Computed values

With PBE, we obtain for barium zirconium lead oxide (Ba$_2$ZrPbO$_6$) (P4/mmm, #123) (-1.5% biaxial strain in the (001) plane) an ε$_⊥$ (normal to the (001) plane) of 0.906 %.

Calculations on Si$_2$CO$_6$ (C2, #5) (+2% uniaxial strain along [010]) with PBE yield an average volume per atom of 10.8 A^3/atom.

With PBEsol, we obtain for silver sulfide (Ag$_4$S$_3$) (R$\bar{3}$m, #166) a heat of formation of 0.06 eV per atom.

With PBEsol, we obtain for FeCu$_2$SSe$_2$ (P3m1, #156) (+2% uniaxial strain along [11-20], other dimensions held) a density of states within about 0.4 eV of the Fermi energy of 0.516 states/eV per atom, a spin polarization near the Fermi level of -13.28 %, a highest spin magnetic moment among all atomic sites of 2.613 Bohr magnetons, an elastic strain energy of 2.831 meV atom⁻¹ and a σ (uniaxial, tension positive) of 2.498 GPa.